Q: What does HSE06 (relaxed in HSE06) give for hydrogen interstitial (H_i) in a-In-Ga-Zn-O with In:Ga:Zn = 4:1:1 (174-atom sample no. 5, Fermi level at the conduction band minimum, against ½H2) (remark: a learned potential made the glass; not checked against measurements; includes a lasting rearrangement of the glass)?
A: The formation energy at the energetically preferred site for a hydroxyl beside a pair of trapped electrons, net charge -1 is 0.31 eV.